We ran B3LYP-D4/C-PCM on the intermediate in the aqueous cleavage of the Si-F bond of Si(SiH3)3-F (a cluster model of silicon after a halogen's etch) by water (helped by NH3) (3 further explicit waters, etchant at 1 mol/L, associative path; at this point: adduct) and found that its Si-F distance (bond to the leaving group) is 2.093 Å, its Si-O distance (new bond) is 1.780 Å and its angle between the new bond and the bond to the leaving group is 176 degrees.

When the gas-phase ion-pair formation e⁻ + IrMeCl3 → IrMeCl2⁺ + Cl⁻ + e⁻ is calculated with r2SCAN-D4//ωB97X-D3(BJ) (remark: not checked against measurements; a ground state's spin is unsure), the thermochemical threshold energy at 0 K is 8.04 eV.

We ran rev-vdW-DF2 on adsorbed CH3CH(CH3)NCHCO on Ni(111) (remark: this method missed its lab check) and found that its formation energy (against CH4(g), NH3(g), H2O(g) and H2(g)) is 4.46 eV.

When the reaction Ru(acac)2(CO)* → Ru(acac)2* + CO* on Ru(10-11) (acac: acetylacetonate) is calculated with optB88-vdW//rev-vdW-DF2 (remark: the same calculation in rev-vdW-DF2 missed its lab check; an earlier saddle may be higher; no saddle was found on the path), the energy of the proposed path's top above the adsorbed reactant is 0.10 eV.

We ran PBE0-D3(BJ)/SMD//B3LYP-D4 on the aqueous Si-Si bond oxidation reaction Si(SiH3)2(OH)-SiH3 + Cl2 (cluster model of silicon) (extra explicit H2O: 3, etchant: 1 mol/L, mechanism: one-step oxidation) (remark: this method missed its lab check) and found that its Gibbs energy of the reactant complex relative to the separated reactants (25 °C) is 14.2 kJ/mol, its Gibbs energy of the transition state relative to the separated reactants (2 Si-Cl bonds form, Si-Si breaks and Cl-Cl breaks, 25 °C) is 49.6 kJ/mol and its Gibbs energy of the product complex relative to the separated reactants (25 °C) is -368.8 kJ/mol.

When an S vacancy near the interface of an amorphous HfO2 layer on a WS2 monolayer (1.5 Å into the monolayer WS2 from interface 1, total charge +1, reaction: H in the S vacancy → the vacancy + H on a nearby anion) is calculated with r2SCAN+rVV10 + transition-state theory with a kT/h prefactor (remark: one path at one site in one model; not checked against measurements), the log10 of the zero-point-corrected forward rate per second (at 125 °C) is -8.6, the log10 of the zero-point-corrected forward rate per second (at 400 °C) is 0.4, the log10 of the zero-point-corrected reverse rate per second (at 125 °C) is -19.9 and the log10 of the zero-point-corrected reverse rate per second (at 400 °C) is -6.3.

When B-doped antipolar orthorhombic Pbca Hf0.5Zr0.5O2 with 6.25% B on the cation sites and 1.56% charge-compensating O vacancies on the O sites (σ = 0, single SQS configuration, Hf15Zr15B2O63) is calculated with PBEsol (remark: not checked against measurements), the energy relative to the polar Pca21 phase is -2.6 meV per formula unit.

When one impact of a neutral 14.3 eV Xe atom on clean Pt(111) (polar angle of incidence 45°, impact parameters of 1.30 Å and 0.93 Å with respect to two first-layer Pt atoms, surface temperature 0 K, depth counted downward from the top host atom) is calculated with r2SCAN molecular dynamics (remark: one trajectory, not a mean), the kinetic energy of the slab (at 89.9 fs) is 1.20 eV, the kinetic energy of the slab (at 131.4 fs) is 3.02 eV, the kinetic energy of the slab (at 171.6 fs) is 2.96 eV, the kinetic energy of the slab (at 229.9 fs) is 1.92 eV, the kinetic energy of the slab (at 268.9 fs) is 2.01 eV and the kinetic energy of the slab (at 309.7 fs) is 2.36 eV.

We ran r2SCAN-D4//ωB97X-D3(BJ) on the gas-phase ion-pair formation e⁻ + In(dmae) → In⁺ + dmae⁻ + e⁻ (dmae: 2-dimethylaminoethoxo) (remark: not checked against measurements) and found that its thermochemical threshold energy at 0 K is 7.95 eV.

We ran r2SCAN+rVV10 on wz-AlN with a cation-site Sc concentration of 8.33% (Al44Sc4N48 SQS (one configuration), (0001) film strained biaxially by -2%, homogeneous +P to -P or reverse switching through the layered hexagonal structure) (remark: this method missed its lab check; real films switch at far lower fields) and found that its intrinsic coercive field from the path's steepest slope (forward) is 43.4 MV/cm and its intrinsic coercive field from the path's steepest slope (backward) is 43.4 MV/cm.

When an O atom (of a hydroxyl; neighbours In at 2.17 Å (which has 5 O), In at 2.20 Å (6 O), In at 2.31 Å (6 O); H at 0.971 Å; 0.97 Å from the defect) at interstitial H (charge -1; as a hydroxyl; nearest metals In at 2.5 Å, In at 2.6 Å, In at 2.8 Å, In at 2.8 Å and Zn at 3.4 Å) in amorphous In-Ga-Zn oxide (In:Ga:Zn = 10:1:1) is calculated with LAK on r2SCAN geometries (remark: such values missed their lab check; a learned potential made the glass; it may ionize in a larger cell; metals trap two of the electrons, and in HSE06 such forms are almost never as stable as charge +1), the quadrupole coupling C_Q of ¹⁷O is -6.92 MHz and the field-gradient asymmetry η is 0.17.

We ran rev-vdW-DF2 on atomic C adsorbed on Ni/Si-terminated NiSi(010) (axes b < a < c) (remark: this method missed its lab check) and found that its formation energy (against CH4(g) and H2(g)) is 1.79 eV.

When an isolated pair of neutral Co and Hg atoms (lowest electronic state found, spin-unrestricted) is calculated with scalar-relativistic Hartree-Fock (remark: unlike r2SCAN's), the net number of unpaired spins (1 Å apart) is 5, the net number of unpaired spins (1.1 Å apart) is 5, the net number of unpaired spins (1.2 Å apart) is 5, the net number of unpaired spins (1.3 Å apart) is 5, the net number of unpaired spins (1.4 Å apart) is 5 and the net number of unpaired spins (1.5 Å apart) is 5.

When the gas-phase dissociation IrCp(N2)⁻ → IrCp⁻ + N2 is calculated with ωB97M-V//ωB97X-D3(BJ) (remark: not checked against measurements), the dissociation energy at 0 K is 1.42 eV.

When Ta_3 on bare Si(100)-p(2×2) with tilted (buckled) dimers (lowest-lying isomer found, unreacted with the support) is calculated with PBEsol (remark: the same calculation in r2SCAN+rVV10 missed its lab check; an atom lies within the surface; rests on an intact structure that is metastable against reacting with the surface; the flat form isn't level), the energy per atom relative to the bulk metal is 1.41 eV and the binding energy per atom against free atoms (positive if bound) is 7.52 eV.

We ran HSE06 on r2SCAN geometries on an In atom (bonded to 5 O at 2.04 to 2.53 Å) in amorphous In-Ga-Zn oxide (In:Ga:Zn = 2:2:1) (defect-free, quenched sample 6) (remark: such values missed their lab check, which had only other elements; a learned potential made the glass) and found that its quadrupole coupling C_Q of ¹¹⁵In is -234 MHz.

We ran PBEsol (partly with r2SCAN force constants) + T-matrix and Boltzmann transport on C-site Ba in 3C-SiC in F-43m, no. 216 (defect charge +4, carrier-phonon scattering not included) (remark: the same calculation in r2SCAN missed its lab check on dopants that give free carriers; the defect's scattering is probably a little low; rough, as it's largely extrapolated to long waves; from a small supercell, whose images affect the defect strongly) and found that its lattice thermal conductivity at 300 K (1e21 defects/cm³) is 32.9 W/(m K).

When the gas-phase ion-pair formation e⁻ + AuCl(PMe3) → AuCl⁻ + PMe3⁺ + e⁻ is calculated with r2SCAN-D4//ωB97X-D3(BJ) (remark: not checked against measurements), the thermochemical threshold energy at 0 K is 8.58 eV.

When Ga-site vanadium in InGaZnO4 in P2/m, no. 10 (Ga and Zn ordered in rows, charge +1, spin 1/2, about Cs symmetry, nucleus: V with 5 O at 1.71 to 2.12 Å, part of the defect and with the most spin) is calculated with r2SCAN on HSE06 geometries, the net spin on the atom (in its Voronoi cell) is 0.962 electrons.

We ran r2SCAN on r2SCAN+rVV10 geometries on a freestanding (011)-oriented ZrO2 thin film 8 cation layers thick, cut from the ferroelectric orthorhombic Pca2_1 phase (polar axis [001], NH occupying surface O sites at a coverage of 3 per 38 Å² on each face) (remark: not checked against measurements; it may have no barrier to the lower form; sensitive to the arrangement of H; only metastable) and found that its vacuum level at the polarization's positive face minus that at its negative face is -1.02 eV.

We ran harmonic transition-state theory on RPBE//rev-vdW-DF2 on the reaction CH3C(CH3)OH* → CH3C(CH3)O* + H* on Ir(111) and found that its log10 of the forward rate constant in s⁻¹ (200 °C) is 6.4, its log10 of the forward rate constant in s⁻¹ (300 °C) is 7.6, its log10 of the forward rate constant in s⁻¹ (400 °C) is 8.3 and its log10 of the backward rate constant in s⁻¹ (300 °C, per site at unit coverages) is 6.8.

We ran scalar-relativistic r2SCAN on a free pair of neutral nitrogen and antimony atoms (lowest electronic state found, relative to the separated-atom limit) (remark: not checked against measurements) and found that its interaction energy (1.6 Å apart) is -1.906 eV and its interaction energy (1.8 Å apart) is -3.298 eV.

When the gas-phase reaction [Mg(OtBu)2]2 → 2 Mg(OtBu)2 is calculated with a collision-limit estimate on ωB97M-V//PBE0-D3(BJ) (remark: not checked against measurements), the log10 of an upper bound on the high-pressure rate constant in s⁻¹ (200 °C) is -13.3, the log10 of an upper bound on the high-pressure rate constant in s⁻¹ (300 °C) is -7.5 and the log10 of an upper bound on the high-pressure rate constant in s⁻¹ (400 °C) is -3.4.

When Si-site Cd in β-Si3N4 (energetically preferred configuration in each charge state) is calculated with HSE06 (remark: not checked against measurements), the relaxation volume (charge -1, Fermi level at the valence band top) is 15.6 Å³ and the relaxation volume (charge -1, Fermi level at the conduction band bottom) is 13.4 Å³.

We ran LDA on rutile-type TiO2 with 1 Si substituted for Ti per 8 formula units ((110) film at +2% biaxial strain, space group P1, the ideal rutile cell's axes a ≤ b, single domain at 0 K and fixed strain) (remark: the same calculation in r2SCAN+rVV10 missed its lab check; functionals disagree on how polar it is; for one orientation of the dopants; seems to include a switch that may be irreversible; the cell is polar, so this may be a frozen ferroelectric's response; undoped rutile TiO2 comes out much too soft) and found that its permittivity between fields of ±1 MV/cm (normal to the film) is 183, its polarization induced by 1 MV/cm (normal to the film, in the stiffer sense) is 15.45 μC/cm² and its energy density stored at 1 MV/cm (normal to the film, in the stiffer sense) is 3.52 J/cm³.

When the reaction Hf(NEtMe)4 → HfC12H32N4(H)* (in which the surface's O-H bond parts, with what it took from the surface in brackets; Hf(NEtMe)4 = tetrakis(ethylmethylamido)hafnium) at a full inhibitor layer of acetic acid (bound by AcOH + OH* → C2H3O2* + H2O; 6.7 per nm²), less one molecule per cell, on amorphous HfO2 with 6.7 OH per nm² (1.19 nm² cell) is calculated with HSE06-D3(BJ)//r2SCAN+rVV10 (remark: not checked against measurements; crowded by its periodic images; one patch of a glass that a learned potential made), the activation barrier (from the adsorbed state) is 0.96 eV.

When polar orthorhombic (Pca21) Hf0.5Zr0.5O2 with Y on 6.25% of the cation sites and compensating vacancies on 1.56% of the O sites (clamped to the polar phase's (001) plane at +1% biaxial strain, in its own lowest orientation, one quasi-random Hf15Zr15Y2O63 cell) is calculated with PBEsol (remark: not checked against measurements), the shortest edge of the pseudocubic cell is 5.025 Å, the middle edge of the pseudocubic cell is 5.100 Å and the longest edge of the pseudocubic cell is 5.306 Å.

When an interstitial atom of Ni sitting inside the free-standing InSe monolayer is calculated with rev-vdW-DF2, the most stable charge with Fermi level in mid gap is 0.00 e.

We ran r2SCAN on a Zn atom (bonded to 4 O; to 5 O without the defect; 2.20 Å from the defect) at an O vacancy (charge 0; the missing O was bonded to 1 Ga and 2 Zn; nearest metals Ga at 1.4 Å, Zn at 1.6 Å, Zn at 2.2 Å, Ga at 3.1 Å and Ga at 3.5 Å) in amorphous Ga-Zn-O with Ga:Zn = 1:1 (remark: such values missed their lab check; a learned potential made the glass) and found that its quadrupole coupling C_Q of ⁶⁷Zn is -25.4 MHz and its field-gradient asymmetry η is 0.69.

We ran PBE0-D3(BJ) on the gas-phase reaction ZnCl(NMe2) → ZnCl + NMe2 and found that its Zn-N distance to the leaving ligand in the reactant is 1.789 Å, its total Wiberg-Mayer bond order to the leaving ligand is 0.54, its relaxed force constant of the bond that breaks is 330 N/m, its Bader charge on the leaving ligand in the reactant is -0.50 e and its electronic dissociation energy to unrelaxed fragments is 273 kJ/mol.

When gaseous La(iPr-fmd) (name: (N,N'-diisopropylformamidinato)lanthanum) is calculated with B2GP-PLYP-D3(BJ)//ωB97X-D3(BJ) (remark: not checked against measurements; spin-contaminated), the anion vertical detachment energy is 0.26 eV.

When a surface O atom (bonded to H and 2 Al, and to Zr of the adsorbate; donating 2 H bonds to O; level with the adsorbate-free surface's top heavy atom; one of 3 alike) beside intact adsorbed ZrBr4 on hydroxylated α-Al2O3 (0001) facet with bridge-bonded OH at a surface concentration of 15.3/nm² (adsorption density 0.73 nm⁻²) is calculated with r2SCAN+rVV10, the bond length O-H is 0.99 Å, the shortest bond length O-Al is 1.90 Å, the longest bond length O-Al is 2.01 Å, the bond length O-Zr (to the adsorbate) is 2.28 Å and the shortest hydrogen-bond length from H to its acceptor (donated to O) is 2.01 Å.